Calculations on 3-atom iron nucleus on α-cristobalite SiO2(101) bearing 4.9 single (non-geminal) silanols per nm² (most stable configuration found, no reaction with the surface) with rev-vdW-DF2 (remark: the same calculation in r2SCAN+rVV10 missed its lab check; may include a change of the surface itself; rests on an intact structure that is metastable against reacting with the surface) yield a reaction energy for cluster(N) → cluster(N−1) + isolated adatom, all adsorbed of 2.09 eV.